Simulation summary

At the RPBE level, a near-interface N dangling bond back-bonded to three Ga atoms in Al₂SiO₅/GaN(0001) (1.0 Å into the GaN from interface 2, the N face, (000-1), of GaN against Al2SiO5, total charge 0, reaction: N-H → bare N + H on a nearby anion) (remark: one path at one site in one model; the products have a lower arrangement; not checked against measurements) shows a barrier height for the reverse reaction of 0.10 eV and a reaction energy of 1.69 eV. According to HISS, an O3≡Si• dangling bond near the SiO₂/Si(001) interface (3.1 Å into the amorphous SiO2 from interface 1, total charge 0, reaction: Si-Cl + H2O → Si-OH + HCl) (remark: one path at one site in one model; the top is that of the reactants' approach, before the bond breaks; the products have a lower arrangement; not checked against measurements) has a barrier height for the reverse reaction of 0.87 eV. At the HSE06-D3(BJ)//r2SCAN+rVV10 level, the reaction NH2* + H* → NH3(g) (recombinative desorption) at two neighbouring top atoms (In-NH2 and In-H) on otherwise hydrogen-covered InN(0001) surface (H on three top atoms in four, 1.30 nm² cell) (remark: r2SCAN+rVV10 missed its lab check on barriers; a structure isn't fully relaxed; its electronic state is in doubt; the surface rearranged as it relaxed) shows a ΔE‡_rev (adsorbed products) of 1.48 eV and an overall reaction barrier, maximum energy rise from any state to a subsequent state, including product desorption of 1.44 eV. According to HSE06-D3(BJ)//r2SCAN+rVV10, the etch step (*N)(*O)2Si(NH2) + HCl(g) → (*N)(*O)SiCl(NH2) + *OH (HCl breaking the Si-O back bond) on amorphous Si₂N₂O with 1.7 × 10¹⁴ NH₂/cm², 3.4 × 10¹⁴ OH/cm² and 3.4 × 10¹⁴ NH/cm² (at the Si that starts bonded to O at 1.63, O at 1.64, N at 1.71 and N at 1.72 Å, whose 1.63 Å bond breaks, 1.18 nm² cell) (remark: r2SCAN+rVV10 missed its lab check on barriers; a higher saddle may lie on the way; its edge-sharing tetrahedra may be unusually reactive; one patch of a glass that a learned potential made; one site of one small amorphous model; the saddle covers only a later part of the step; the saddle covers only part of the step; the surface is metastable, as it has a lower form) has an energy barrier for the reverse reaction of 0.27 eV. According to rev-vdW-DF2//r2SCAN+rVV10, the etch step (*O)3Si(OSi(CH3)3) + HCl(g) → (*O)3SiCl + Si(CH3)3(OH)(g) (HCl replacing OSi(CH3)3) on amorphous SiO2 with 2.1 OSiMe3 and 2.1 OH per nm² (at the Si that starts bonded to O at 1.59, O at 1.61, O at 1.65 and O at 1.65 Å, whose 1.59 Å bond breaks, 1.45 nm² cell) (remark: r2SCAN+rVV10 missed its lab check on barriers; a higher saddle may lie on the way; one patch of a glass that a learned potential made; one site of one small amorphous model; the saddle covers only a later part of the step; the saddle covers only part of the step) has a ΔE‡_rev (adsorbed products → TS) of 0.75 eV. At the r2SCAN+rVV10 level, the reaction O-H* + WF6 → O-WF5* + HF (first ligand exchange) on hydroxylated m-ZrO₂(1̄11) slab carrying 2.3 terminal OH, 2.3 bridging OH and 2.3 H₂O per square nanometre (1.33 nm² cell) (remark: this method missed its lab check on barriers; a higher saddle may lie on the way; the saddle covers only a later part of the step; the saddle covers only part of the step) shows a ΔE‡_rev (adsorbed products → TS) of 0.69 eV. At the rev-vdW-DF2//r2SCAN+rVV10 level, the reaction Ge2H6(g) + Cl* → GeH3* + GeH3Cl(g) (exchange with a surface group; the two bonds swap partners) at a surface Ge atom on Cl-covered Ge(001)-2×1 (2.56 nm² cell) (remark: not checked against measurements; a higher saddle may lie on the way; the saddle covers only a later part of the step; the saddle covers only part of the step) shows a ΔE‡_rev (adsorbed products) of 2.00 eV. According to DFT (r2SCAN), a regular Si-Ge bond near the interface of SiO2 on Ge(001) (0.2 Å into the amorphous SiO2 from interface 2, total charge 0, reaction: Si-Ge + HF → Si-F + H-Ge) (remark: one path at one site in one model; an end point may not be fully relaxed; not checked against measurements) has a barrier height for the reverse reaction of 1.76 eV. At the RPBE//r2SCAN+rVV10 level, the reaction C(CH3)3* → H* + CH2C(CH3)2(g) (β-hydride elimination; the group's β H atom goes to the Ga atom that bore the alkyl) at two bonded surface atoms (Ga-C(CH3)3 and bare As) on otherwise bare GaAs(110) (1.35 nm² cell) (remark: not checked against measurements; a higher saddle may lie on the way; a lower path may exist; the saddle covers only a later part of the step; the saddle covers only part of the step; the surface rearranged as it relaxed) shows a ΔE‡_rev (adsorbed products) of 0.24 eV. At the ωB97M-V//r2SCAN+rVV10 level, the reaction OH* + CF3COOH → O2CCF3* + H2O (surface group's replacement) on monoclinic HfO₂(1̄11) ALD starting surface with 2.3 terminal hydroxyls and 2.3 bridging hydroxyls (OH) per nm² (1.31 nm² cell) (remark: not checked against measurements; a barrierless path may exist; a higher saddle may lie on the way; the saddle covers only a later part of the step; the saddle covers only part of the step; the saddle may be that of another motion) shows a ΔE‡_rev (adsorbed products) of 0.31 eV. According to DFT (r2SCAN), V_O defect in the interface region of a-HfO₂ on a-SiO₂, interface model 2 (2.6 Å into the amorphous HfO2 from interface 1, total charge 0, reaction: the O vacancy + H2 → 2 H on its cations) (remark: one path at one site in one model; the products have a lower arrangement; not checked against measurements) has a barrier height for the reverse reaction of 2.45 eV and a reaction energy of -1.83 eV. At the RPBE level, an O vacancy near the interface of SiO2 on Si0.5Ge0.5(001) strained to Si (0.9 Å into the Si0.5Ge0.5 from interface 1, total charge 0, reaction: Si-Si + HF → Si-F + H-Si) (remark: one path at one site in one model; not checked against measurements) shows a barrier height for the reverse reaction of 2.05 eV. At the RPBE//r2SCAN+rVV10 level, the ligand transfer F* + B(CH3)3 → CH3* + BF(CH3)2, which hands CH3 to a top La atom (originally bonded to 9 F) on LaF3(0001) (1.33 nm² cell) (remark: r2SCAN+rVV10 missed its lab check on barriers; a higher saddle may lie on the way; a lower path may exist; the barrier may be largely the molecule's release from another site; the saddle covers only a later part of the step; the saddle covers only part of the step) shows a barrier for the reverse step, starting from the adsorbed products of 0.52 eV. At the RPBE//r2SCAN+rVV10 level, the ligand transfer O* + SOF2 → O-SOF* + F*, which hands F to a top Mg atom (originally bonded to 5 O) on pristine MgO(100) surface (1.41 nm² cell) (remark: not checked against measurements; its electronic state is in doubt; other bonds change too; the saddle may be that of another motion) shows an energy barrier for the back reaction of 0.90 eV. According to rev-vdW-DF2//r2SCAN+rVV10, the etch step (*Si)2(*SiF)SiF + Cl2(g) → (*Si)2SiClF + *SiClF (Cl2 breaking the Si-Si dimer bond) on Si(100)(2×1) with two F atoms per dimer (one on each Si) (1.18 nm² cell) (remark: r2SCAN+rVV10 missed its lab check on barriers; a lower path may exist; for an etchant aimed at that atom, though a free one may go elsewhere; the molecule's second half may instead land elsewhere or escape) has an energy barrier for the reverse reaction of 3.47 eV. At the r2SCAN+rVV10 level, the etch step CF4(g) → CF3 (on 2 Ru) + F (on 1 Al and 1 Ru) (CF4 breaking its C-F bond) on pristine RuAl(110) surface (1.00 nm² cell) (remark: not checked against measurements; its electronic state is in doubt; r2SCAN+rVV10's magnetism here may be an artefact) shows an energy barrier for the back reaction of 2.72 eV. At the r2SCAN+rVV10 level, the etch step *TiCl2 + *O + HF(g) + HF(g) → *TiCl2-F + *O-H + HF(g), where F is shared with Ti (HF splitting its H-F bond over TiCl2 and O, with a second HF as the proton's relay) on rutile TiO₂(110) slab chlorinated to 2.6 terminal Cl and 2.6 bridging Cl per square nanometer (at a site where one Ti atom starts bonded to O at 1.83, O at 1.84, O at 1.96, O at 2.01, Cl at 2.47, Cl at 2.50 Å, 1.15 nm² cell) (remark: not checked against measurements; a barrierless path may exist; a higher saddle may lie on the way; includes the strain of a crowded layer; other bonds change too; sensitive to the slab's thickness; the barrier may be largely the molecule's release from another site; the product isn't quite the equation's; the saddle covers only a later part of the step; the saddle covers only part of the step) shows a barrier for the reverse step, starting from the adsorbed products of 1.45 eV.